Calculations on Tl₂SeCl₂Br₄(101) surface in No. 87 (17.4 Å thick) with DFT-LDA yield an IP of 6.62 eV.
With r2SCAN meta-GGA, we obtain for neutral interstitial hydrogen (Hᵢ) in MnPd₂Au in No. 123 (supercell size: 32 atoms) a maximum host-atom displacement of 0.065 Å.
Calculations on MgCdZn₄S₂Se₄ in No. 1 with WC yield a ΔE_mix vs. Cm MgZn₂SSe₂ and Cm CdZn₂SSe₂ of -0.346 meV per atom.
With r2SCAN meta-GGA, we obtain for a neutral nitrogen-on-aluminum antisite defect (N_{Al}) in Hf₂AlN MAX phase in No. 194 (vs. pure elements, 32 atoms/cell) a formation energy of 1.23 eV.